DFT results

DFT-LDA predicts that Au2WS4 (P222, no. 16) (remark: doubtful: it includes the strain energy of another functional's geometry) has a configurational energy (P-42m ordering taken as zero) of 82.79 meV per atom. r²SCAN0 predicts that ordered Sn0.125Ge0.125Si0.75 (Cm, no. 8) (Cm atomic arrangement with 67% mixed pairs) (remark: doubtful: it includes the strain energy of another functional's geometry) has a configurational energy (P-42m ordering taken as zero) of -6.627 meV per atom.